Simulation summary

TaFe2As3 (space group Pmn21) by r2SCAN+rVV10 => formation energy per atom -0.28 eV/atom
GaZrO4 (space group C2/m) by DFT (r2SCAN) => formation energy per atom -2.63 eV/atom
Cs$_4$(OH)I$_3$ (space group P4mm) by DFT (r2SCAN) => formation energy per atom -1.63 eV/atom
cadmium gallium bismuth selenide (CdGaBiSe) (space group P3m1) by r2SCAN+D4 => formation energy per atom -0.35 eV/atom